DFT results

crystal  case  method  remark  thermochemical threshold energy at 0 K [eV]
the gas-phase dissociative ionization e⁻ + TiMeCl → TiCl + CH3⁺ + 2 e⁻  -  CCSD(T)//ωB97X-D3(BJ)  not checked against measurements  12.65
gas-phase electron-impact dissociative ionization SnCl3(OAc) + e⁻ → Cl⁺ + SnCl2(OAc) + 2e⁻  -  r2SCAN-D4//ωB97X-D3(BJ)  not checked against measurements  16.46
gas-phase dissociative ionization e⁻ + Zn(OMe)2 → Zn(OMe)⁺ + OCH3 + 2 e⁻  -  ωB97M-V//ωB97X-D3(BJ)  not checked against measurements  11.89
gas-phase electron-impact dissociative ionization InH2(NH3) + e⁻ → H⁺ + InH(NH3) + 2e⁻  -  PBE0-D3(BJ)//ωB97X-D3(BJ)  not checked against measurements  15.26
dissociative electron ionisation of an isolated NO molecule into N⁺, neutral O and 2 outgoing electrons  -  CCSD(T)//ωB97X-D3(BJ)  not checked against measurements  20.85
gas-phase dissociative electron attachment e⁻ + Mo(NtBu)2Br2 → Mo(NtBu)Br2⁻ + NtBu  -  r2SCAN-D4//ωB97X-D3(BJ)  not checked against measurements; the double hybrid and the other functionals disagree; a ground state's spin is unsure  2.93
ion-pair process e⁻ + Mo(C6H6)2 → [Mo(C6H6)]⁻ + [C6H6]⁺ + e⁻ (gas phase)  -  PBE0-D3(BJ)//ωB97X-D3(BJ)  not checked against measurements  12.02
CCl2Br⁻ + H dissociation channel of electron attachment to an isolated CHCl2Br molecule  -  B2GP-PLYP-D3(BJ)//ωB97X-D3(BJ)  not checked against measurements  1.81
the gas-phase dissociative electron attachment e⁻ + SiOCl(OH) → SiCl(OH)⁻ + O  -  PBE0-D3(BJ)//ωB97X-D3(BJ)  not checked against measurements  4.87
the gas-phase dissociative electron attachment e⁻ + MeCHO → HCO + CH3⁻  parent molecule: acetaldehyde  ωB97M-V//ωB97X-D3(BJ)  not checked against measurements  3.54
the gas-phase dissociative ionization e⁻ + GaMe3(NH3) → GaMe3 + NH3⁺ + 2 e⁻  -  PBE0-D3(BJ)//ωB97X-D3(BJ)  not checked against measurements  10.68
the gas-phase dissociative electron attachment e⁻ + SiH(NH2)3 → Si(NH2)3 + H⁻  -  CCSD(T)//ωB97X-D3(BJ)  not checked against measurements  3.36